compound & space group & case & functional & remark & result \\
\hline
cubic NbBaO3 & - & under biaxial strain of +1% in the (110) plane & PET-OMAD-S (machine-learned potential) & - & energy difference ΔE with respect to the unstrained lattice 2.630 meV per atom; average in-plane stress (σ_xx + σ_yy)/2 (tensile > 0) 3.055 GPa \\
willemite-II Si3N4 & - & under biaxial strain of +1.5% in the (001) plane & MACE-MPA-0+D3(BJ) (machine-learned potential) & - & energy difference ΔE with respect to the unstrained lattice 5.040 meV per atom; average in-plane stress (σ_xx + σ_yy)/2 (tensile > 0) 5.663 GPa \\
CoZr2Ge & P2_1/m, monoclinic & under biaxial strain of -1% in the (010) plane & PET-OMat-S (machine-learned potential) & - & energy difference ΔE with respect to the unstrained lattice 1.538 meV per atom; average in-plane stress (σ_xx + σ_yy)/2 (tensile > 0) -1.413 GPa \\
CoCs2SeSF & Cm, monoclinic & under uniaxial strain of +2% in the [11-20] direction & GGA-PBEsol & - & energy difference ΔE with respect to the unstrained lattice 1.880 meV per atom; σ_uniaxial (tensile > 0) 1.332 GPa \\
AsTe2 & C2/m, monoclinic & under uniaxial strain of -1% in the [100] direction & rev-vdW-DF2 & - & energy difference ΔE with respect to the unstrained lattice 0.489 meV per atom; σ_uniaxial (tensile > 0) -0.505 GPa \\
Ag2BaSiSe2Te2 & Fmm2, orthorhombic & under uniaxial strain of +1% in the [001] direction & SOGGA & - & energy difference ΔE with respect to the unstrained lattice 0.178 meV per atom; σ_uniaxial (tensile > 0) 0.240 GPa \\
MgNa4Si2Se6 & C2, monoclinic & under uniaxial strain of -3% in the [100] direction & r²SCAN & - & energy difference ΔE with respect to the unstrained lattice 4.163 meV per atom; σ_uniaxial (tensile > 0) -1.925 GPa \\
GaAlPSb & P3m1 & +3.38% shear strain between [0001] and [11-20] & GGA-PBEsol & - & energy difference ΔE with respect to the unstrained lattice 2.365 meV per atom; shearing stress 0.912 GPa \\
SrKCO3F & P-6m2, hexagonal & -3% biaxial strain in (0001), no Poisson relaxation & GGA-PBEsol & - & energy difference ΔE with respect to the unstrained lattice 14.10 meV per atom; average in-plane stress (σ_xx + σ_yy)/2 (tensile > 0) -4.723 GPa \\
thortveitite-type In2Si2O7 & - & under biaxial strain of -1.5% in the (010) plane & GGA-PBEsol & - & energy difference ΔE with respect to the unstrained lattice 4.396 meV per atom; average in-plane stress (σ_xx + σ_yy)/2 (tensile > 0) -3.628 GPa \\
TlBa2PCl2 & P-6m2, hexagonal & under uniaxial strain of -1.5% in the [1-100] direction & GGA-PBEsol & - & energy difference ΔE with respect to the unstrained lattice 0.786 meV per atom; σ_uniaxial (tensile > 0) -0.438 GPa \\
VNb2Ta3As3P3 & C2, monoclinic & under uniaxial strain of +1.5% in the [001] direction & GGA-PBEsol & - & energy difference ΔE with respect to the unstrained lattice 3.486 meV per atom; σ_uniaxial (tensile > 0) 4.688 GPa \\
AlCo2Ta2 & P4/mbm, tetragonal & +3% biaxial strain in (001), no Poisson relaxation & DFT-LDA & doubtful & energy difference ΔE with respect to the unstrained lattice 36.58 meV per atom \\
WUB4 & Cmmm, orthorhombic & under biaxial strain of +1% in the (001) plane & PET-OMat-S (machine-learned potential) & - & energy difference ΔE with respect to the unstrained lattice 2.633 meV per atom; average in-plane stress (σ_xx + σ_yy)/2 (tensile > 0) 3.812 GPa \\
B3 BeS & - & +2% biaxial strain in (001), no Poisson relaxation & SevenNet-l3i5 (machine-learned potential) & - & energy difference ΔE with respect to the unstrained lattice 7.286 meV per atom; average in-plane stress (σ_xx + σ_yy)/2 (tensile > 0) 3.928 GPa \\
LiCo2Zr2 & Immm, orthorhombic & under uniaxial strain of -3% in the [010] direction & optB86b-vdW & - & energy difference ΔE with respect to the unstrained lattice 6.353 meV per atom; σ_uniaxial (tensile > 0) -4.219 GPa \\